Crystal, Method, Remark, Result
amorphous B77C12Si6N5 at 1.938 g/cm³, r²SCAN+rVV10, a learned potential made the glass; this method failed its lab check; its conductivities tend to be low, kAF (T = 600 K) 1.44 W/m-K
B12Co82Ta6 glass, r²SCAN, a learned potential made the glass, mass per unit volume 9.43 g/cm3